| compound | symmetry | system | functional | result | experiment |
|---|---|---|---|---|---|
| γ-MoC | P-6m2 | - | PBEsol | D(E) averaged from about 0.2 eV below to about 0.2 eV above EF 0.208 states/eV per atom; average vF 5.731 10⁵ m/s; GH 257.3 GPa; Young's modulus E in the Hill approximation 627.6 GPa; elastic stiffness constant C11 653.3 GPa; elastic stiffness constant C12 224.4 GPa | - |
| frankdicksonite (BaF2) | - | at 6 GPa | PBEsol | lowest q = 0 optical phonon frequency ν_opt (minus sign if imaginary) 223.8 cm-1; orientation-averaged phonon thermal conductivity at 300 K 17.76 W m⁻¹ K⁻¹; direction-averaged lattice contribution to the thermal conductivity at 300 K with every element isotopically pure 17.87 W m⁻¹ K⁻¹ | BaF2 (Fm-3m) at ambient pressure: thermal conductivity 0.109 W/(cm K) (single crystal, 305 K) |